Calculated properties

Compound, System, Theory, Remark, Result
gaseous BH(PH3), name: hydrido(phosphine)boron, ωB97M-V//ωB97X-D3(BJ), not checked against measurements, IP_vert 7.27 eV; IE_ad 6.99 eV; vertical electron affinity EA_v 0.06 eV; EA_adiab 0.40 eV; vertical detachment energy (VDE) of the anion 0.64 eV
hydroxylated α-cristobalite SiO2(101) with 4.9 single silanols per nm², "reaction O-H* + BCl3 → O-BCl2* + HCl (first ligand exchange), surface supercell of 1.63 nm²", transition-state theory on rev-vdW-DF2//r²SCAN+rVV10, r2SCAN+rVV10 missed its lab check on barriers; a lower path may exist; other bonds change too, "common logarithm of the barrier-crossing frequency per free site, in s⁻¹, from the gas at 1 Torr and 100 °C 2.6; common logarithm of the barrier-crossing frequency per free site, in s⁻¹, from the gas at 1 Torr and 200 °C 2.1; common logarithm of the barrier-crossing frequency per free site, in s⁻¹, from the gas at 1 Torr and 300 °C 1.8; common logarithm of the barrier-crossing frequency per free site, in s⁻¹, from the gas at 1 Torr and 400 °C 1.6"
gas-phase silylation Ir(MeCp)(chd) + SiH4 → Ir(SiH3)(chd) + MeCpH, "MeCpH: 1-methylcyclopentadiene, chd: 1,3-cyclohexadiene", r²SCAN-D4//ωB97X-D3(BJ), not checked against measurements, 298 K reaction enthalpy 192.5 kJ/mol
"vacancy-compensated Er-doped Pca2₁ ZrO2, Er on 6.25% of cation sites and vacancies on 1.56% of O sites", "(001) growth plane, -2% biaxial strain, disorder represented by a single quasi-random Zr30Er2O63 supercell", PBEsol, not checked against measurements; 4f levels left out, computed bandgap (counting any defect levels) 3.33 eV